Simulation summary

* a bilayer of MoSiGeN4 (N-Si-N-Mo-N-Ge-N from the bottom) on WSi2N4 midway between AbBcBbA BcCaCcB and AbBcBbA CaAbAaC stacking, sites lettered from the bottom, anions in capitals, strained to a common lattice: HSE06-D3(BJ) on r2SCAN+rVV10 geometries (remark: not checked against measurements) electrostatic potential step (vacuum above minus below) -584.3 mV
* aluminum nitride, pair made of titanium at the aluminum position and zinc at the aluminum position, charge -1, spin 1/2, about Cs symmetry, nucleus: Zn with 4 N at 2.00 to 2.05 Å, part of the defect, 2.95 Å from the atom with the most spin: r2SCAN on HSE06 geometries quadrupole coupling eQVzz/h of ⁶⁷Zn 9.91 MHz, net spin on the atom (in its Voronoi cell) 0.003 electrons
* OH-terminated α-Al2O3(0001) with a bridging-OH coverage of 15.3 per nm², reaction O-H* + SiH2I2 → O-SiH2I* + HI (first ligand exchange), 1.37 nm² supercell: RPBE//r2SCAN+rVV10 (remark: r2SCAN+rVV10 missed its lab check on barriers; the saddle covers only part of the step) activation barrier (largest rise from a minimum to a saddle) 0.50 eV, transition-state energy (relative to the separated reactants) 0.71 eV
* 2H-WS2 (P63/mmc), Cl on S's site next to interstitial H, 2H polytype, at the measured lattice, charge -1, Cs symmetry, local vibrational mode: the 3rd highest of 5: r²SCAN harmonic wavenumber 865 cm-1, harmonic wavenumber (D in place of the defect's H) 619 cm-1